Calculated properties

Task: estimate the rev-vdW-DF2 result for the neutral Si vacancy (site 3 of 3) in ordered Ge0.625Si0.375 (P3m1) (32-atom cell, Ge-rich) (remark: doubtful: it includes the strain energy of another functional's geometry).
Answer: formation energy 2.01 eV

Q: What does PBE+D3(BJ) give for a C substitutional on N (site 4 of 8) in GeSi2N4 (Pm) (1 in 16)?
A: The net spin moment of the cell is 1 μB and the largest spin moment on one atom is 0.540 μB.

Task: estimate the PBE+D3(BJ) result for the ordered Cd0.5Zn0.5Se (11-20) surface (P3m1) (6.3 Å film).
Answer: electron affinity 3.98 eV

Q: What does DFT-LDA give for a Pb substitutional in bct Sn (I4/mmm) (3.12% Pb)?
A: The density of states within about 0.4 eV of the Fermi level is 0.554 states/eV per atom.